CdHgBr4 (P-4m2, tetragonal), aluminum substituting for cadmium (Al_Cd), (001)-oriented, in-plane biaxial strain of +2%, 1 of 4 sites doped
functional: DFT (PBE)
remark: doubtful: it includes the strain energy of another functional's geometry
substitution energy: 0.31 eV

chalcopyrite cadmium germanium arsenide, tin substituting for germanium (Sn_Ge), sublattice concentration 1/8
functional: PET-OMAD-S (machine-learned potential)
substitution energy: -0.06 eV

SiGe7 (Amm2), As substituting for Ge (site 2 of 5), 1 in 28
functional: DFT (PBE)
remark: doubtful
substitution energy: 0.38 eV

Rh3Pb2S2 (R-3m, rhombohedral), chlorine substituting for sulfur (Cl_S), sublattice concentration 1/8
functional: r2SCAN+rVV10
remark: doubtful: it includes the strain energy of another functional's geometry
substitution energy: 0.44 eV